Simulation summary

[DFT-r2SCAN] MgCdTe2 (Pmc21), Ag substituting for Mg, 1 in 8: lattice constant a = 4.604 Å, lattice constant b = 7.935 Å, lattice constant c = 7.534 Å, mean distance from the doped site to its 4 nearest neighbours = 2.781 Å, change in volume per atom = -0.347 %
[r²SCAN+D3(BJ)] HfTiSe4 (C2/m): mean spacing of the layers = 6.112 Å
[DFT-PBEsol] TaMo2C2 (C2/m): bulk modulus = 305 GPa
[DFT-r2SCAN] monoclinic CoPt3CuNi3 (C2): net moment = 0.70 μB/atom
[DFT-HSE06] (100)-oriented tetragonal LaAu2GaSi surface (P4/nmm), 4.3-Å-thick slab (remark: doubtful): work function = 3.92 eV
[DFT-PBEsol] monoclinic NbSi2C3 (Cm), point defect B_C (next to 2 Nb and 2 Si), 1 of 15 replaced: density of states within about 0.4 eV of the Fermi level = 0.315 states/eV per atom
[DFT-PBEsol] monoclinic Cu2ZnSiO4 (C2/m): shear modulus (Hill average) = 61.79 GPa, Young's modulus (Hill average) = 164.4 GPa, Poisson's ratio (Hill average) = 0.331, longitudinal speed of sound in a polycrystal = 6.533 km/s, transverse speed of sound in a polycrystal = 3.287 km/s
[DFT-HSE06] tetragonal MgSc2InN (P4/mmm), point defect V_Sc^{×}, relative to the pure elements, supercell of 30 atoms (remark: doubtful: it includes the strain energy of another functional's geometry): defect formation energy = 3.45 eV
[DFT-HSE06] Na2Ta2SeS3 (P3m1), (11-20) surface, 8.5 Å film: theoretical band gap = 0.00 eV
[r²SCAN+rVV10] (010)-oriented monoclinic LiFeAl2O6 surface (C2/m), 4.2-Å-thick slab (remark: not the ground state; doubtful: it includes the strain energy of another functional's geometry): surface energy = 1.83 J/m2
[DFT-r2SCAN] (100)-oriented tetragonal Mg2AuGaSe4 surface (I-42m), 11.9-Å-thick slab: surface energy = 0.54 J/m2
[PET-OMAD-S (machine-learned potential)] Pb3SeTe2 (P4/nmm), (110) surface, 9.6 Å film: surface energy = 0.24 J/m2